Ge(100)-(2×1), with one H on each dimer atom, band of the C-H stretch of CH2 bonded to C and N (the higher in wavenumber of 2 such; one mode per cell) at the reacting site after the step Ge-H* + Hf(NEtMe)4 → Ge-Hf(NEtMe)3* + HNEtMe, 1.3 nm² cell
functional: rev-vdW-DF2
remark: the product may have lower forms
harmonic frequency: 2961 cm^-1

alpha-quartz SiO2 (P3221), point defect B_i, charge +3, C2 symmetry, local vibrational mode: the highest of 4, in a phonon gap
functional: r²SCAN
remark: its lab check passed, but had no case like this
harmonic vibrational frequency: 988 cm^-1
harmonic vibrational frequency with the defect's ¹¹B replaced by ¹⁰B: 1002 cm^-1

Si(100)-(2×1), with one OH and one H on each dimer, and every OH on the same side of the row, loss peak (mostly the Si-H stretch of SiH bonded to three Si) in the infrared difference spectrum (after less before, reacting groups only, field normal to the surface, 20 cm-1 line width) of the step O-H* + HfCl4 → O-HfCl3* + HCl, 1.2 nm² cell
functional: r²SCAN+rVV10
remark: the product may have lower forms
harmonic frequency: 2149 cm^-1

(0001) surface of β-Si3N4 bearing 6.0 NH2 and 6.0 NH per square nanometer, band of the scissor of NH2 bonded to Si (one mode per cell) at the reacting site after the step N-H* + SiMe3Cl → N-SiMe2Cl* + CH4, lateral cell size 1.5 nm²
functional: rev-vdW-DF2
remark: such values missed their lab check in r2SCAN+rVV10; the product may have lower forms
harmonic frequency: 1491 cm^-1

alpha-Al2O3 (R-3c), C on Al's site next to C on O's site, charge +3, C1 symmetry, local vibrational mode: the highest of 4, shared by the defect's C and C
functional: RPBE at r²SCAN's lattice
remark: its lab check passed, but had no case like this; the structure may be metastable in r2SCAN
harmonic vibrational frequency: 1293 cm^-1

hydroxylated m-HfO2(-111) with 2.3 terminal and 2.3 bridging OH groups per nm², band of the symmetric C-O stretch of O bonded to C and Hf (mixed with the C-C stretch of C bonded to C and two O; skeletal bend at C bonded to C and two O; one mode per cell) at the reacting site after the step OH* + CF3COOH → O2CCF3* + H2O, lateral cell size 1.3 nm²
functional: PBEsol
remark: such values missed their lab check in r2SCAN+rVV10; the product may have lower forms
harmonic frequency: 1429 cm^-1

4H-SiC, point defect Mg_Si, 4H polytype, charge -2, C3v symmetry, local vibrational mode: the 2nd highest of 4, mostly of atoms other than the defect's Mg, 2-fold degenerate, in a phonon gap
functional: r²SCAN
remark: its lab check passed, but had no case like this
harmonic vibrational frequency: 706 cm^-1
harmonic vibrational frequency ω calculated with the smaller number of displacements used for comparing DFT functionals: 708 cm^-1
harmonic mode frequency ω (defect Mg as ²⁶Mg instead of ²⁴Mg): 705 cm^-1

cubic diamond (C), H_i–Si_C, charge +1, C1 symmetry, local vibrational mode: the 2nd highest of 2
functional: PBEsol at r²SCAN's lattice
harmonic vibrational frequency (96-site supercell, single k-point): 1864 cm^-1

AlN(10-10) with all Al on-top sites singly occupied by NH2 and all N on-top sites by H, band of the rock of CH2 bonded to C and N (mixed with the rock of CH3 bonded to C; the lower in wavenumber of 2 such; one mode per cell) at the reacting site after the step N-H* + Hf(NEtMe)4 → N-Hf(NEtMe)3* + HNEtMe, lateral cell size 0.9 nm²
functional: PBEsol
remark: the product may have lower forms
harmonic frequency: 779 cm^-1